Computed values

Within rev-vdW-DF2, the step Mo((CH3)3CN)2(N(CH3)2)2* ⟶ Mo(CH3C(CH2)(CH3)N)((CH3)3CN)(N(CH3)2)2* + H* over Mo(321) bearing 5.4 × 10¹⁴ CH3 cm⁻² (simulation cell of 1.67 nm² in the surface plane) (remark: this method missed its lab check on clean surfaces' barriers; the layer rearranges into a higher form than its reference, and a lower one may exist; the search may have missed a lower arrangement of the layer) is found to have an apparent activation barrier, referenced to the gas-phase reactant of -1.20 eV and a change in transition-state energy from the clean surface, with both energies relative to the gas of 2.88 eV.